crystal & theory & remark & n (λ = 1550 nm) \\
\hline
a-Ge–As–Se (40 at.% Ge, 26 at.% As and 34 at.% Se) & r2SCAN with HSE06's shift & a learned potential made the glass & 3.982 \\
a-Ge–As–Se (9 at.% Ge, 10 at.% As and 81 at.% Se) & r2SCAN with HSE06's shift & a learned potential made the glass & 2.644 \\
a-Ge–Sb–Te (28 at.% Ge, 34 at.% Sb and 38 at.% Te) & r2SCAN with HSE06's shift & a learned potential made the glass & 5.272 \\
a-Ga–Sb–Te (19 at.% Ga, 28 at.% Sb and 53 at.% Te) & r2SCAN with HSE06's shift & a learned potential made the glass & 4.341 \\
a-Ga–Te–Se (11 at.% Ga, 5 at.% Te and 84 at.% Se) & r2SCAN with HSE06's shift & a learned potential made the glass & 2.875 \\
a-Sb–Se–S (5 at.% Sb, 11 at.% Se and 84 at.% S) & r2SCAN with HSE06's shift & a learned potential made the glass & 2.205 \\
amorphous Si28Te72 & r2SCAN with HSE06's shift & a learned potential made the glass & 2.948 \\
a-Ge–Sb–Te (8 at.% Ge, 52 at.% Sb and 40 at.% Te) & r2SCAN with HSE06's shift & a learned potential made the glass & 5.629 \\
amorphous Ge22Se66S12 & r2SCAN with HSE06's shift & a learned potential made the glass & 2.385 \\
a-As–Te–Se (16 at.% As, 36 at.% Te and 48 at.% Se) & r2SCAN with HSE06's shift & a learned potential made the glass & 3.631 \\
a-Sb–Te (23 at.% Sb and 77 at.% Te) & r2SCAN with HSE06's shift & a learned potential made the glass & 5.129 \\
amorphous As6Ge5Se79Te10 & r2SCAN with HSE06's shift & a learned potential made the glass & 2.824 \\
a-Ga–Sb–Te (14 at.% Ga, 25 at.% Sb and 61 at.% Te) & r2SCAN with HSE06's shift & a learned potential made the glass & 4.224 \\
a-Ge–Te (26 at.% Ge and 74 at.% Te) & r2SCAN with HSE06's shift & a learned potential made the glass & 4.453 \\
amorphous Ge36Si14Se50 & r2SCAN with HSE06's shift & a learned potential made the glass & 3.103 \\
a-Ge–Sb–Te–S (34 at.% Ge, 13 at.% Sb, 23 at.% Te and 30 at.% S) & r2SCAN with HSE06's shift & a learned potential made the glass & 3.994 \\
a-Sb–Se (45 at.% Sb and 55 at.% Se) & r2SCAN with HSE06's shift & a learned potential made the glass & 3.527 \\
a-Ga–As–Te (19 at.% Ga, 29 at.% As and 52 at.% Te) & r2SCAN with HSE06's shift & a learned potential made the glass & 3.997 \\
a-GaInTe (atomic ratio Ga:In:Te = 20:20:60) & r2SCAN with HSE06's shift & a learned potential made the glass & 3.767 \\
amorphous Sb29Ge14Se44Te13 & r2SCAN with HSE06's shift & a learned potential made the glass & 3.584 \\
amorphous Ge50Ga18Se32 & r2SCAN with HSE06's shift & a learned potential made the glass & 4.005 \\
a-Sn–Ge–Te–S (15 at.% Sn, 17 at.% Ge, 53 at.% Te and 15 at.% S) & r2SCAN with HSE06's shift & a learned potential made the glass & 4.232 \\
amorphous Ge6Sb6Se88 & r2SCAN with HSE06's shift & a learned potential made the glass & 2.772 \\
a-Ge–As–Te–S (14 at.% Ge, 7 at.% As, 23 at.% Te and 56 at.% S) & r2SCAN with HSE06's shift & a learned potential made the glass & 2.647 \\
a-Ge–Sb–S (24 at.% Ge, 37 at.% Sb and 39 at.% S) & r2SCAN with HSE06's shift & a learned potential made the glass & 4.049 \\
a-Ge–Te–Se (47 at.% Ge, 27 at.% Te and 26 at.% Se) & r2SCAN with HSE06's shift & a learned potential made the glass & 4.070 \\
a-As–Sb–Te–Se (17 at.% As, 27 at.% Sb, 50 at.% Te and 6 at.% Se) & r2SCAN with HSE06's shift & a learned potential made the glass & 4.745 \\
a-Ge–Si–Se–S (30 at.% Ge, 16 at.% Si, 41 at.% Se and 13 at.% S) & r2SCAN with HSE06's shift & a learned potential made the glass & 2.959 \\
a-Ge–Si–Se (21 at.% Ge, 6 at.% Si and 73 at.% Se) & r2SCAN with HSE06's shift & a learned potential made the glass & 2.399 \\
a-Ge–Si–Te (10 at.% Ge, 37 at.% Si and 53 at.% Te) & r2SCAN with HSE06's shift & a learned potential made the glass & 3.231 \\
amorphous Ge46S40Te14 & r2SCAN with HSE06's shift & a learned potential made the glass & 3.506 \\
a-Ge–As–Sb–Te (5 at.% Ge, 13 at.% As, 21 at.% Sb and 61 at.% Te) & r2SCAN with HSE06's shift & a learned potential made the glass & 4.915 \\